First-principles data

monoclinic SnGeSe2 in P21/c, nanosheet, number of layers: 1 by r2SCAN+rVV10 -> IP 4.79 eV
ThOHCl in R-3m, sheet, 3 layers by r2SCAN+D3(BJ) -> IP 8.03 eV
monoclinic InAgBaP2(110) in C2/m, 8.1 Å thick by HSE06 -> IP 3.70 eV
InGa3N3As in Cm, (010) surface, 5.2 Å film by r2SCAN+D4 -> IP 5.41 eV
β-TaNO(110) in P21/c, 7.0 Å thick by HSE12 -> IP 6.26 eV
SbP5 in P21/m, (001) surface, 10.8 Å film by HSE06 -> IP 5.18 eV
rhombohedral Mo2Nb2O11 in R-3m, nanosheet, number of layers: 1 by mTASK -> IP 9.17 eV
InCdPSe, (11-20)-cut slab, slab thickness of about 8 Å, indexed in the ordered cell, P atoms nearest the surface replaced with As by WC -> IP 5.33 eV
monoclinic RhClI2 in C2/m, nanosheet, 2 ML by HSE12s -> IP 6.56 eV
monoclinic CuScBaSe3(010) in P21/m, 8.0 Å thick by PBEsol -> IP 4.79 eV
Sc4C2SSe in P-6m2, (11-20) surface, 3.4 Å film by PBEsol -> IP 4.19 eV
monoclinic ZnSr2PAs(100) in P21/m, 7.0 Å thick by PBEsol+D3(BJ) -> IP 2.68 eV
monoclinic SiTe in C2, nanosheet, number of layers: 1 by r2SCAN+D3(BJ) -> IP 4.42 eV
SrCa5S6 in C2/m, (010) surface, 6.0 Å film by r2SCAN -> IP 4.22 eV
monoclinic Ta2S3(110) in P21/m, 8.6 Å thick by r2SCAN -> IP 3.40 eV
Mo4TiS8Se2, nanosheet by r2SCAN+SOC (remark: doubtful) -> IP 5.91 eV